r²SCAN+rVV10 predicts that the ligand transfer F* + Hacac → acac* + HF, which hands acac to a top Si atom (originally bonded to 3 O and 1 F) on a-SiO2 with 4.1 F/nm² (surface area of 1.45 nm² per cell) (remark: not checked against measurements; one patch of a glass that a learned potential made) has a binding energy of the reactant on the surface before reaction (negative if bound) of -0.69 eV, an energy of the separated products relative to the separated reactants of 0.47 eV, a reaction energy before product desorption, relative to the separated reactants of 0.20 eV and an energy change on desorption of the gaseous product of 0.26 eV.

LDA on r²SCAN+rVV10 geometries gives a freestanding HfO2 membrane with (111) faces and 4 cation layers, derived from the polar oIII polymorph (Pca2_1) (polarization along c, 1 OH⁻ adsorbed on the positive surface and 1 H⁺ on the negative surface per 45 Å² cell) (remark: not checked against measurements) a surface energy per unit area (mean of both faces, relative to the crystal and free H2O at 0 K) of 1.17 J/m2, a ΔE vs. bulk m-phase (P21/c) and free H2O at 0 K of 458.4 meV per cation, a total energy of the corresponding bulk phase relative to the bulk m-phase (P21/c) of 48.6 meV per cation and an E_ads per charge pair put on the faces of the bare film by taking up H2O (negative if favourable) of -2.596 eV.

CCSD(T)//PBE0-D3(BJ) predicts that the gas-phase reaction MoCl4(NCMe)2 + SiH4 → MoHCl3(NCMe)2 + SiH3Cl (NCMe: acetonitrile) (remark: not checked against measurements) has an enthalpy of reaction at 298 K of 19.6 kJ/mol.

r2SCAN gives an O atom (of a hydroxyl; neighbours Ga at 1.87 Å (which has 4 O), Zn at 1.96 Å (4 O); H at 0.999 Å; 1.0 Å from the defect) at interstitial H (charge -1; as a hydroxyl; nearest metals Ga at 2.4 Å, Zn at 2.6 Å, Zn at 2.8 Å, In at 2.9 Å and Ga at 3.0 Å) in amorphous In-Ga-Zn oxide (In:Ga:Zn = 4:2:3) (remark: not checked against measurements; a learned potential made the glass; metals trap two of the electrons, and in HSE06 such forms are almost never as stable as charge +1; without the cell's charged background, about 0.2 eV higher per unit of positive charge; with the core hole its sign may differ) an initial-state oxygen 1s core-electron binding energy minus its mean value in the film without defects of 1.11 eV and an initial-state ΔBE(O 1s) vs. the same atom without the defect of 1.53 eV.

LAK ΔSCF on r²SCAN geometries gives an In atom (with a share of the trapped electrons; neighbours O at 2.09, 2.23, 2.31 and 2.59 Å; nearest metal Zn at 2.50 Å; 4.33 Å from the defect) at interstitial H (charge -1; as a hydroxyl; nearest metals Ga at 2.5 Å, Zn at 2.6 Å, Ga at 2.6 Å, In at 2.8 Å and Ga at 3.0 Å) in a-InGaZnO4 (cooling rate 270 K/ps) (remark: not checked against measurements; a learned potential made the glass; metals trap two of the electrons, and in HSE06 such forms are almost never as stable as charge +1; includes a lasting rearrangement of the glass; without the cell's charged background, about 0.2 eV higher per unit of positive charge) an In 3d core-level binding energy shift relative to the In average in the defect-free film of -0.41 eV.

LAK on r²SCAN geometries predicts that the O atom (of those within 4 Å) whose 1s level changes most at interstitial H (charge -1) in amorphous Ga-Zn oxide (Ga:Zn = 2:1) (remark: such values missed their lab check; a learned potential made the glass; most sites include a lasting rearrangement of the glass; most sites probably have a lower form) has an absolute value of C_Q(¹⁷O), averaged over 6 sites of 4.01 MHz, an unsigned ¹⁷O QCC (C_Q), min. over 6 sites of 2.85 MHz, a max abs(C_Q) of ¹⁷O over 6 sites of 4.93 MHz and a standard deviation (1σ) of the magnitude of the ¹⁷O quadrupolar coupling constant C_Q over 6 sites of 0.94 MHz.

r2SCAN gives an O atom (bonded to 3 In and 1 Zn; 2.89 Å from the defect) at interstitial H (charge -1; as H on metal; nearest metals Zn at 1.7 Å, In at 1.9 Å, Zn at 2.5 Å, Ga at 3.0 Å and In at 3.1 Å) in amorphous In-Ga-Zn oxide (In:Ga:Zn = 3:1:1) (remark: such values missed their lab check; a learned potential made the glass; usually not the lowest form at this charge) a ¹⁷O quadrupole coupling C_Q (eQV_zz/h) of 3.72 MHz and a quadrupole asymmetry parameter η of 0.45.

HSE06 gives polar Pca2₁ HfO2 containing In on 18.8% of cation sites together with compensating O-site vacancies on 4.69% of O sites (fully relaxed, one Hf26In6O61 special quasirandom structure (SQS), single-domain, x_1 along the long axis and x_3 along P, with P referenced to fluorite) (remark: not checked against measurements; the polar phase is strongly distorted) a stiffness tensor element c44 of 65 GPa, a stiffness tensor element c55 of 49 GPa and a stiffness tensor element c66 of 85 GPa.

PBE0-D3(BJ)//ωB97X-D3(BJ) predicts that gaseous InF2I (name: difluoroiodoindium) (remark: not checked against measurements; probably a little low, as the bonds to iodine come out too short) has an EA (vertical) of 1.34 eV and a first VDE of the corresponding monoanion of 3.32 eV.

rev-vdW-DF2 gives CH3CHCH3(ads) → CH3CHCH2(ads) + H(ads) on Si-terminated C54-phase TiSi2(111) a C-H bond length in the transition state (breaking bond) of 1.86 Å, an absolute value of the transition-state imaginary frequency, frozen slab of 338 cm-1, a net Bader charge of the adsorbate at the transition state of -1.27 e and a ZPE difference between transition state and initial state of -0.15 eV.

PBEsol (partly with r²SCAN force constants) + T-matrix and Boltzmann transport predicts that a B atom occupying a Si lattice site (B_Si) in 3C-silicon carbide (charge -1, defect conc. 1E20 cm-3, w/o free-carrier scattering) (remark: the same calculation in r2SCAN missed its lab check on dopants that give free carriers) has an average inverse relaxation time for phonon-defect scattering at 2 THz (mass term only) of 0.028 ns⁻¹, an average inverse relaxation time for phonon-defect scattering at 3 THz (mass term only) of 0.14 ns⁻¹, an average inverse relaxation time for phonon-defect scattering at 4 THz (mass term only) of 0.47 ns⁻¹, an average inverse relaxation time for phonon-defect scattering at 6 THz (mass term only) of 2.5 ns⁻¹, an average inverse relaxation time for phonon-defect scattering at 8 THz (mass term only) of 11 ns⁻¹ and an average inverse relaxation time for phonon-defect scattering at 12 THz (mass term only) of 70 ns⁻¹.

PBEsol ΔSCF on r²SCAN geometries gives an O atom (bonded to 2 Al at 1.79 to 1.93 Å and 2 W at 2.25 to 2.27 Å; 1.9 Å into the amorphous Al2O3 from the electrode's outer plane) in a stack of amorphous Al2O3 between W(110) electrodes with 6.2 more O per nm² (remark: atoms' shifts narrowly missed their lab check; one small model of the interface; the stack has a lower, rebuilt form; the shift's zero is unsure by a few tenths of an eV) a ΔBE(O 1s) vs. the mean in amorphous Al2O3 at 3–5.5 Å from the metal of -0.80 eV, an initial-state component of the O 1s BE shift (vs. mean BE 3–5.5 Å from the metal in a-Al2O3) of 0.54 eV and a ΔBE(O 1s) from final-state screening (vs. a-Al2O3 average at 3–5.5 Å from the metal) of -1.34 eV.

r²SCAN+rVV10 gives Ca single atom on freestanding 1H-MoS2 (monolayer) with a 21.8° tilt grain boundary of 5-7 dislocation cores and S-S bonds (adsorbed state, 120-atom supercell of the sheet) (remark: the cell has a second, opposite boundary; the spin state depends on the k-mesh) a HOMO energy referenced to vacuum at the atom-bearing face of -4.95 eV and an energy of the lowest unoccupied state referenced to the atom-side vacuum level of -4.89 eV.

ωB97X-D3(BJ) gives gaseous AsBr⁺ (doublet, cation of: arsenic monobromide) an E_ZPE of 0.025 eV and a harmonic frequency ω_e of 409 cm-1.

HSE06 (partly with r²SCAN force constants) + T-matrix and Boltzmann transport gives an Y atom occupying a Ge lattice site (Y_Ge) in rutile germanium dioxide (defects of charge -1, no scattering by free electrons or holes, mean over crystal directions) (remark: the same calculation in r2SCAN missed its lab check on dopants that give free carriers; the defect's scattering is probably a little low) a concentration of defects at which the phonon thermal conductivity at 300 K falls by 10% of 2.5e+19 cm⁻³ and a concentration of defects at which the phonon thermal conductivity at 300 K falls by 50% of 4.3e+20 cm⁻³.

B2GP-PLYP-D3(BJ)//ωB97X-D3(BJ) predicts that the ionizing electron collision that splits a free BrF molecule to give F + Br⁺ + 2e (remark: not checked against measurements) has a 0 K thermochemical threshold energy of 14.06 eV.

r²SCAN+rVV10 predicts that Ti:Hf0.5Zr0.5O2 in the non-polar Pbcn phase, 3.12% Ti on cation sites (zero external stress, random alloy modelled by one Zr16Hf15TiO64 SQS) has a mean Bader charge on Ti atoms of 2.38 e, a mean Bader charge on Hf atoms of 2.74 e, a mean Bader charge on Zr atoms of 2.71 e and a mean Bader charge on O atoms of -1.35 e.

r²SCAN+rVV10 gives the band of the antisymmetric W-O stretch of O bonded to three W (the lower in wavenumber of 2 such; 8 modes per cell) on W(110), with half a layer of O in threefold hollows (2×1) (in-plane cell area of 1.1 nm²) an average length of the stretching bonds of 2.053 Å and a Cartesian interatomic force constant along the bond of 8.1 eV/Å².

r²SCAN-D4//ωB97X-D3(BJ) gives dissociative electron ionisation of isolated TaCl5(PH3) (products: TaCl5, PH3⁺, 2 e⁻) (remark: not checked against measurements) a 0 K thermochemical threshold energy of 10.27 eV.

RPBE ΔSCF on r²SCAN+rVV10 geometries gives a surface Ru atom (bonded to 9 Ru, and to Al of the adsorbate; level with the adsorbate-free surface's top heavy atom; one of 3 alike) beside reacted AlMe2Cl (split into CH3Al (on Ru), CH3 (on Ru) and Cl (on Ru)) on pristine Ru(0001) (adsorption density 0.99 nm⁻²) (remark: its lab check passed, but had no case like this; other products may be lower) an E_B(Ru 3d5/2) (E_F = 0, calibrated to one experimental line) of 279.61 eV and a Ru 3d5/2 binding energy shift relative to the substrate peak of -0.39 eV.

r²SCAN + SOC + Boltzmann transport with a constant mean free path predicts that D024 HfPd3 [P6_3/mmc, #194] (cell and coordinates from the r²SCAN meta-GGA) (remark: the same calculation in r2SCAN missed its lab check) has a Hall carrier concentration n_H at 295 K (from the magnitude of the mean R_H) of 2.01 ×10²² cm⁻³ and a Hall mobility at 295 K normalized to a 1 nm mean free path of 0.800 cm2/V·s.

ωB97M-V//ωB97X-D3(BJ) gives the gas-phase ion-pair formation e⁻ + Ru(allyl)2(cod) → Ru(allyl)(cod)⁺ + allyl⁻ + e⁻ (cod: 1,5-cyclooctadiene) (remark: not checked against measurements) a 0 K thermochemical threshold energy of 8.18 eV.

DD-r²SCAN gives a Se atom occupying an O lattice site (Se_O) in α-alumina [R-3c, #167] (total magnetic moment 1 μB for q = +1 and 0 μB for q = 0) (remark: one charge is never the lowest (negative U); such values missed their lab check) a lattice relaxation energy in charge state +1, starting from the relaxed structure of charge state 0 of 1.22 eV, a S (q = +1, from the q = 0 geometry) of 18, a ħΩ (charge +1, +1/0 configuration coordinate) of 59 meV, a lattice relaxation energy in charge state 0, starting from the relaxed structure of charge state +1 of 1.30 eV, a S (q = 0, from the q = +1 geometry) of 18 and a ħΩ (charge 0, +1/0 configuration coordinate) of 64 meV.

HISS gives a near-interface Ga dangling bond backed by three N, SiO2 on GaN(1-100) (0.6 Å into the GaN from interface 1, Fermi level at the VBM of GaN, against H2 molecules) (remark: one site in one model; not checked against measurements) a formation energy starting from the H-saturated site, charge state q = +1 of -2.10 eV, a formation energy starting from the H-saturated site, charge state q = 0 of 1.19 eV and a formation energy starting from the H-saturated site, charge state q = -1 of 5.50 eV.